First-principles data

According to LAK ΔSCF on r2SCAN geometries, a Ga atom (neighbours O at 1.85, 1.86 and 1.93 Å; H at 1.57 Å; nearest metal Zn at 3.02 Å; 1.57 Å from the defect) at an O vacancy holding two H (charge 0; as two H on metals; the missing O was bonded to 1 Ga and 3 Zn; nearest metals Ga at 1.7 Å, Zn at 2.2 Å, Zn at 2.4 Å, Zn at 2.5 Å and Zn at 3.3 Å) in amorphous Ga-Zn-O with Ga:Zn = 1:2 (remark: not checked against measurements; a learned potential made the glass; includes a lasting rearrangement of the glass) has a Ga 2p core-level binding energy shift relative to the Ga average in the defect-free film of 0.06 eV.

According to r2SCAN ΔSCF, a Ga atom (neighbours O at 1.87, 1.87 and 1.95 Å; H at 1.56 Å; nearest metal Ga at 3.03 Å; 1.56 Å from the defect) at an O vacancy holding one H (charge +1; as H on metal; the missing O was bonded to 2 Ga and 1 Zn; nearest metals Ga at 1.8 Å, Ga at 2.2 Å, Zn at 2.4 Å, Ga at 2.9 Å and Ga at 3.1 Å) in amorphous Ga-Zn-O with Ga:Zn = 5:1 (remark: not checked against measurements; a learned potential made the glass; without the cell's charged background, about 0.2 eV higher per unit of positive charge) has a Ga 2p core-level binding energy shift relative to the Ga average in the defect-free film of 0.41 eV.

According to r2SCAN ΔSCF, the nearest metal to an H on metal at interstitial H (charge -1) in amorphous In-Ga-Zn oxide (In:Ga:Zn = 1:4:1) (remark: not checked against measurements; a learned potential made the glass; without the cell's charged background, about 0.2 eV higher per unit of positive charge; some sites include a lasting rearrangement of the glass; most sites probably have a lower form) has an average Ga 2p chemical shift at 21 gallium sites from the mean gallium binding energy in the defect-free film of -0.35 eV, a Ga 2p CLS (min. of 21 Ga sites, site BE minus average Ga BE in the defect-free film) of -0.91 eV, a Ga 2p core-level shift (CLS) from the mean Ga 2p BE of the defect-free film, maximum across the 21 sites that are Ga of 0.17 eV, a Ga 2p XPS binding energy shift from the gallium average of the defect-free film, mean of the 7 sites coordinated to 3 O and 1 H of -0.24 eV, a Ga 2p XPS binding energy shift from the gallium average of the defect-free film, mean of the 10 sites coordinated to 4 O and 1 H of -0.38 eV and a Ga 2p XPS binding energy shift from the gallium average of the defect-free film, mean of the 4 sites coordinated to 5 O and 1 H of -0.44 eV.

According to r2SCAN ΔSCF, a Ga atom (neighbours O at 1.86, 1.93, 1.95 and 2.04 Å; H at 1.64 Å; nearest metal Ga at 3.09 Å; 1.64 Å from the defect) at an O vacancy holding one H (charge -1; as H on metal; the missing O was bonded to 3 Ga; nearest metals Ga at 2.0 Å, Ga at 2.0 Å, Ga at 2.6 Å, Ga at 2.7 Å and Ga at 3.0 Å) in amorphous form of Ga2O3 (remark: not checked against measurements; a learned potential made the glass; metals trap two of the electrons; without the cell's charged background, about 0.2 eV higher per unit of positive charge) has a Ga 2p core-level binding energy shift relative to the Ga average in the defect-free film of -0.41 eV.

At the LAK ΔSCF on r2SCAN geometries level, a Ga atom (with a share of the trapped electrons; neighbours O at 1.83, 1.92 and 1.98 Å; nearest metal Ga at 2.47 Å; 1.69 Å from the defect) at an O vacancy (charge 0; the missing O was bonded to 2 Ga; nearest metals Ga at 1.6 Å, Ga at 1.7 Å, Ga at 2.6 Å, In at 3.3 Å and In at 3.5 Å) in amorphous In-Ga-O with In:Ga = 1:2 (remark: not checked against measurements; a learned potential made the glass) shows a Ga 2p core-level binding energy shift relative to the Ga average in the defect-free film of -0.20 eV.

According to HSE06 ΔSCF on r2SCAN geometries, a Ga atom (neighbours O at 1.81, 1.83, 1.83 and 1.86 Å; nearest metal Zn at 2.75 Å) in amorphous 2:1:1 indium-gallium-zinc oxide (defect-free, melt-quenched sample 8) (remark: not checked against measurements; a learned potential made the glass) has a Ga 2p core-level binding energy shift relative to the Ga average in the defect-free film of -0.46 eV.

According to r2SCAN ΔSCF on HSE06 geometries, a Ga atom (bonded to 3 N at 1.96 to 1.97 Å and 1 Ga at 2.85 Å; 1.9 Å from the defect's centre; 3.7 Å into the GaN from the interface) at an N vacancy (charge 0; spin moment 1 μB; 4.4 Å into the GaN from the interface) in a stack of SiO2/GaN(1-100) stack (remark: atoms' shifts narrowly missed their lab check; one small model of the interface; the mean of any spin-split line) has a Ga 2p XPS chemical shift relative to the average binding energy inside defect-free GaN of -0.25 eV.

At the PBEsol ΔSCF on HSE06 geometries level, a Ga atom (bonded to 3 N at 1.93 to 1.94 Å; 2.0 Å from the defect's centre; 3.6 Å into the GaN from the interface at the Ga face (0001) of GaN) at an N vacancy (charge +1; 4.2 Å into the GaN from the interface at the Ga face (0001) of GaN) in a stack of fully strained Al0.25Ga0.75N epilayer on GaN(0001) (remark: atoms' shifts narrowly missed their lab check; one small model of the interface; the alloy is an ordered stand-in) shows a Ga 2p core-level shift relative to the same atom in the defect-free structure of 0.49 eV, a Ga 2p initial-state shift referenced to the same atom without the defect of 0.90 eV and a final-state term of ΔEB(Ga 2p) relative to the same atom in the defect-free model of -0.41 eV.

At the HSE06 ΔSCF on r2SCAN geometries level, a Ga atom (neighbours O at 1.79, 1.83 and 1.90 Å; H at 1.68 Å; nearest metal Ga at 2.89 Å; 1.68 Å from the defect) at an O vacancy holding one H (charge +1; as H on metal; the missing O was bonded to 2 In and 2 Ga; nearest metals Ga at 1.8 Å, Ga at 2.1 Å, In at 2.5 Å, In at 2.6 Å and In at 3.6 Å) in amorphous 3:2:1 indium-gallium-zinc oxide (remark: not checked against measurements; a learned potential made the glass; without the cell's charged background, about 0.2 eV higher per unit of positive charge) shows a Ga 2p core-level binding energy shift relative to the Ga average in the defect-free film of 0.42 eV.

At the LAK ΔSCF on r2SCAN geometries level, a Ga atom (neighbours O at 1.85, 1.87, 1.92 and 1.97 Å; H at 1.75 Å; nearest metal Zn at 2.86 Å; 1.75 Å from the defect) at interstitial H (charge -1; as H on metal; nearest metals Ga at 1.8 Å, Zn at 1.8 Å, Zn at 2.8 Å, In at 2.9 Å and Ga at 3.1 Å) in amorphous 1:3:2 indium-gallium-zinc oxide (remark: not checked against measurements; a learned potential made the glass; usually not the lowest form at this charge; without the cell's charged background, about 0.2 eV higher per unit of positive charge) shows a Ga 2p core-level binding energy shift relative to the Ga average in the defect-free film of -0.45 eV.

According to LAK ΔSCF on r2SCAN geometries, a Ga atom (neighbours O at 1.82, 1.87 and 1.88 Å; H at 1.54 Å; nearest metal Ga at 2.72 Å; 1.54 Å from the defect) at an O vacancy with one H 3.5 Å away (charge -1; as H on metal; the missing O was bonded to 2 Ga and 1 Zn; the metals nearest to the vacant site are Ga at 1.3 Å, Ga at 1.8 Å, Zn at 2.1 Å, Ga at 3.2 Å and Ga at 3.5 Å) in amorphous Ga-Zn oxide (Ga:Zn = 2:1) (remark: not checked against measurements; a learned potential made the glass; metals trap two of the electrons; without the cell's charged background, about 0.2 eV higher per unit of positive charge) has a Ga 2p core-level binding energy shift relative to the Ga average in the defect-free film of -0.45 eV.

According to LAK ΔSCF on r2SCAN geometries, a random atom in amorphous 1:1:2 indium-gallium-zinc oxide (pristine) (remark: not checked against measurements; a learned potential made the glass) has a mean Ga 2p core-level binding-energy shift over 16 sites (relative to the Ga mean in the defect-free film) of -0.03 eV, a ΔBE(Ga 2p) relative to the Ga mean in the defect-free film (min of 16 sites) of -0.45 eV, a highest of 16 site-resolved gallium 2p binding-energy shifts, with the gallium mean in the defect-free film taken as zero of 0.46 eV, a site-to-site variation (1σ) in the Ga 2p core-level shift across 16 sites of 0.24 eV, an average Ga 2p chemical shift for gallium bonded to 4 O (11 sites, relative to the mean gallium binding energy in the defect-free film) of -0.08 eV and an average Ga 2p chemical shift for gallium bonded to 5 O (5 sites, relative to the mean gallium binding energy in the defect-free film) of 0.06 eV.

According to r2SCAN ΔSCF, the (N_P + Zn_Ga) complex in cubic gallium phosphide (charge -1, atom: Ga with 1 N at 2.01 Å and 3 P at 2.40 to 2.41 Å, 2.0 Å from the defect) (remark: such values missed their lab check, which had only other elements; one k-point can split like atoms by about 0.3 eV) has a Ga 2p BE shift vs. pristine crystal of -0.12 eV, an initial-state Ga 2p binding-energy shift with respect to the pristine crystal of -0.27 eV and a core-hole screening component of the gallium 2p XPS chemical shift vs. the defect-free crystal of 0.15 eV.

According to HSE06 ΔSCF on r2SCAN geometries, a Ga atom (neighbours O at 1.82, 1.84, 1.85 and 1.85 Å; nearest metal Ga at 2.94 Å; 2.8 Å from the defect) at interstitial H (charge +1; as a hydroxyl; nearest metals Ga at 2.4 Å, Zn at 2.7 Å, Ga at 2.8 Å, Zn at 2.8 Å and Ga at 3.4 Å) in amorphous Ga-Zn-O with Ga:Zn = 1:1 (remark: not checked against measurements; a learned potential made the glass; without the cell's charged background, about 0.2 eV higher per unit of positive charge) has a Ga 2p core-level binding energy shift relative to the Ga average in the defect-free film of 0.28 eV.

According to HSE06 ΔSCF on r2SCAN geometries, a random atom in amorphous In-Ga oxide (In:Ga = 2:1) (defect-free) (remark: not checked against measurements; a learned potential made the glass) has a mean Ga 2p core-level binding-energy shift over 16 sites (relative to the Ga mean in the defect-free film) of 0.01 eV, a ΔBE(Ga 2p) relative to the Ga mean in the defect-free film (min of 16 sites) of -0.69 eV, a highest of 16 site-resolved gallium 2p binding-energy shifts, with the gallium mean in the defect-free film taken as zero of 0.47 eV, a site-to-site variation (1σ) in the Ga 2p core-level shift across 16 sites of 0.29 eV, an average Ga 2p chemical shift for gallium bonded to 4 O (7 sites, relative to the mean gallium binding energy in the defect-free film) of 0.08 eV and an average Ga 2p chemical shift for gallium bonded to 5 O (8 sites, relative to the mean gallium binding energy in the defect-free film) of 0.04 eV.

According to r2SCAN ΔSCF, Ga on Si's site next to interstitial K in alpha-quartz SiO2 in P3221 (charge 0, atom: Ga with 4 O at 1.77 to 1.85 Å, part of the defect) (remark: such values missed their lab check, which had only other elements) has a ΔEB(Ga 2p) relative to Ga_Si (q = -1) of 1.25 eV, an initial-state contribution to the Ga 2p core-level shift relative to substitutional Ga on the Si site in charge state -1 of 1.27 eV and a final-state component of the Ga 2p CLS (vs. Ga_Si with q = -1) of -0.02 eV.

At the PBEsol ΔSCF on r2SCAN geometries level, the (In_Ga + Va_Ga) complex in wurtzite gallium nitride in P63mc (charge -3, atom: Ga with 4 N at 1.84 to 1.99 Å, 3.1 Å from the defect) (remark: such values missed their lab check, which had only other elements) shows a Ga 2p BE shift vs. pristine crystal of -1.43 eV.

At the r2SCAN ΔSCF level, a Ga atom (neighbours O at 1.82, 1.82, 1.86 and 1.90 Å; nearest metal Ga at 3.17 Å) in amorphous In-Ga-O with In:Ga = 3:1 (defect-free, melt-quenched sample 7) (remark: not checked against measurements; a learned potential made the glass) shows a Ga 2p core-level binding energy shift relative to the Ga average in the defect-free film of -0.36 eV.

At the LAK ΔSCF on r2SCAN geometries level, a Ga atom (with a share of the trapped electrons; neighbours O at 1.87, 1.89 and 1.91 Å; nearest metal In at 2.74 Å; 1.62 Å from the defect) at an O vacancy (charge 0; the missing O was bonded to 1 In and 2 Ga; nearest metals Ga at 1.6 Å, Ga at 2.1 Å, In at 2.2 Å, Ga at 3.0 Å and Ga at 3.3 Å) in amorphous In-Ga-O with In:Ga = 1:5 (remark: not checked against measurements; a learned potential made the glass) shows a Ga 2p core-level binding energy shift relative to the Ga average in the defect-free film of -0.37 eV.

According to HSE06 ΔSCF on r2SCAN geometries, the (Ga_Hf + Ga_Hf) complex in HZO in Pc (polar orthorhombic phase, Hf and Zr in alternate (001) planes, charge -2, atom: Ga with 6 O at 1.94 to 2.28 Å, part of the defect) (remark: such values missed their lab check, which had only other elements) has a ΔEB(Ga 2p) relative to Ga_Hf (q = -1) of -0.20 eV.

At the PBEsol ΔSCF on HSE06 geometries level, a Ga atom (bonded to 4 O at 1.84 to 1.97 Å; 2.0 Å from the defect's centre; 2.4 Å into the amorphous InGaZnO4 from the interface) at an O vacancy (charge +2; 2.2 Å into the amorphous InGaZnO4 from the interface) in a stack of amorphous SiO2 on amorphous InGaZnO4 (remark: atoms' shifts narrowly missed their lab check; one small model of the interface; includes a wider rearrangement of the stack; an unsure alignment; the defect has rebonded away from its first site) shows a Ga 2p CLS vs. mean BE inside defect-free a-InGaZnO4 of 0.22 eV, an initial-state Ga 2p CLS vs. the mean line of the defect-free a-InGaZnO4 interior of 0.26 eV and a final-state relaxation component of the gallium 2p photoemission shift from the average line inside the amorphous InGaZnO4 before the defect is introduced of -0.04 eV.

According to HSE06 ΔSCF on r2SCAN geometries, Ga on Al's site next to Mg on Al's site in alpha-Al2O3 in R-3c (charge -1, atom: Ga with 6 O at 1.87 to 2.10 Å, part of the defect) (remark: such values missed their lab check, which had only other elements) has a ΔEB(Ga 2p) relative to Ga_Al (q = 0) of -0.50 eV.

At the HSE06 ΔSCF level, a Ga atom (bonded to 4 O at 1.80 to 1.91 Å; 2.5 Å from the defect's centre; 0.5 Å into the amorphous In3GaZn2O8 from the interface) at an O vacancy with added F (charge +1; 1.8 Å into the amorphous Al2O3 from the interface) in a stack of bilayer of a-Al2O3 on top of a-In3GaZn2O8 (remark: atoms' shifts narrowly missed their lab check; one small model of the interface; includes a wider rearrangement of the stack) shows a Ga 2p CLS vs. mean BE inside defect-free a-In3GaZn2O8 of 0.27 eV.

According to LAK ΔSCF on r2SCAN geometries, a Ga atom (neighbours O at 1.83, 1.86 and 1.89 Å; H at 1.62 Å; nearest metal Ga at 2.81 Å; 1.62 Å from the defect) at an O vacancy with one H 3.4 Å away (charge -1; as H on metal; the missing O was bonded to 2 In, 1 Ga and 1 Zn; the metals nearest to the vacant site are In at 1.5 Å, In at 1.8 Å, In at 2.6 Å, In at 2.8 Å and Ga at 3.4 Å) in amorphous 2:3:1 indium-gallium-zinc oxide (remark: not checked against measurements; a learned potential made the glass; metals trap two of the electrons, and in HSE06 such forms are almost never as stable as charge +1; without the cell's charged background, about 0.2 eV higher per unit of positive charge) has a Ga 2p core-level binding energy shift relative to the Ga average in the defect-free film of -0.20 eV.

According to LAK ΔSCF on r2SCAN geometries, a Ga atom (with a share of the trapped electrons; neighbours O at 1.89, 1.93 and 1.96 Å; nearest metal Ga at 2.44 Å; 1.55 Å from the defect) at an O vacancy (charge 0; the missing O was bonded to 2 Ga and 1 Zn; nearest metals Ga at 1.6 Å, Ga at 1.9 Å, Zn at 2.6 Å, Ga at 3.0 Å and Ga at 3.1 Å) in amorphous 1:2:1 indium-gallium-zinc oxide (remark: not checked against measurements; a learned potential made the glass) has a Ga 2p core-level binding energy shift relative to the Ga average in the defect-free film of -0.09 eV.

At the HSE06 ΔSCF on r2SCAN geometries level, a Ga atom (neighbours O at 1.82, 1.83 and 1.87 Å; H at 1.64 Å; nearest metal Ga at 3.11 Å; 1.64 Å from the defect) at an O vacancy holding two H (charge 0; as two H on metals; the missing O was bonded to 3 In and 1 Ga; nearest metals Ga at 1.9 Å, In at 2.3 Å, In at 2.4 Å, In at 2.8 Å and Zn at 3.3 Å) in low-density a-InGaZnO4 (ρ = 5.53 g/cm³) (remark: not checked against measurements; a learned potential made the glass; includes a lasting rearrangement of the glass) shows a Ga 2p core-level binding energy shift relative to the Ga average in the defect-free film of -0.12 eV.

At the r2SCAN ΔSCF on HSE06 geometries level, a Ga atom (bonded to 5 O at 1.84 to 2.08 Å; 2.5 Å from the defect's centre; 5.7 Å into the amorphous InGa3Zn2O8 from the other interface) at an O vacancy with added 2 H (charge +4; 6.2 Å into the amorphous InGa3Zn2O8 from the interface) in a stack of bilayer of a-HfO2 on top of a-InGa3Zn2O8 (remark: atoms' shifts narrowly missed their lab check; one small model of the interface; includes a wider rearrangement of the stack; atoms move off their sites; the passivant doesn't stay bonded at the defect) shows a Ga 2p core-level shift relative to the same atom in the defect-free structure of 0.56 eV.

At the PBEsol ΔSCF on r2SCAN geometries level, a Ru_Ga center in CuAu-type InGaAs2 (In and Ga in alternate (001) planes (the real alloy is mostly random), charge +1, atom: Ga with 4 As at 2.47 to 2.53 Å, 4.1 Å from the defect) (remark: such values missed their lab check, which had only other elements; one k-point can split like atoms by about 0.3 eV) shows a Ga 2p BE shift vs. pristine crystal of 0.09 eV.

According to r2SCAN ΔSCF on HSE06 geometries, a Ga atom (bonded to 3 N at 1.88 to 1.89 Å; 0.0 Å from the defect's centre; 1.1 Å into the Al0.25Ga0.75N from the interface at the metal face (0001) of Al0.25Ga0.75N) at a Ga dangling bond (backed by three N) (charge +1; 1.1 Å into the Al0.25Ga0.75N from the interface at the metal face (0001) of Al0.25Ga0.75N) in a stack of Si3N4 on the polar planes of Al0.25Ga0.75N (remark: atoms' shifts narrowly missed their lab check; one small model of the interface) has a Ga 2p core-level shift relative to the same atom in the defect-free structure of 1.33 eV.

At the PBEsol ΔSCF on r2SCAN geometries level, a Si_Sb center in gallium antimonide-I (charge -1, atom: Ga with 1 Si at 2.43 Å and 3 Sb at 2.68 to 2.69 Å, 2.4 Å from the defect) (remark: such values missed their lab check, which had only other elements; one k-point can split like atoms by about 0.3 eV) shows a Ga 2p BE shift vs. pristine crystal of -0.37 eV.

At the r2SCAN ΔSCF level, a Ga atom (with a share of the trapped electrons; neighbours O at 1.84, 1.84 and 1.89 Å; nearest metal In at 2.74 Å; 1.67 Å from the defect) at an O vacancy with one H 3.6 Å away (charge -1; as H on metal; the missing O was bonded to 3 In; the metals nearest to the vacant site are Ga at 1.7 Å, In at 1.7 Å, In at 2.3 Å, In at 3.1 Å and In at 3.1 Å) in amorphous 3:1:1 indium-gallium-zinc oxide (remark: not checked against measurements; a learned potential made the glass; it may ionize in a larger cell; metals trap two of the electrons, and in HSE06 such forms are almost never as stable as charge +1; without the cell's charged background, about 0.2 eV higher per unit of positive charge) shows a Ga 2p core-level binding energy shift relative to the Ga average in the defect-free film of -0.69 eV.

At the r2SCAN ΔSCF on HSE06 geometries level, a Ga atom (bonded to 3 N at 1.88 to 1.89 Å; 2.4 Å from the defect's centre; 1.2 Å into the GaN from the interface at the Ga face (0001) of GaN) at an O vacancy (charge +2; 1.1 Å into the amorphous Al2O3 from the interface at the Ga face (0001) of GaN) in a stack of Al2O3/GaN(0001) stack (remark: atoms' shifts narrowly missed their lab check; one small model of the interface; the glass has partly ordered; includes a wider rearrangement of the stack) shows a Ga 2p XPS chemical shift relative to the average binding energy inside defect-free GaN of 1.48 eV.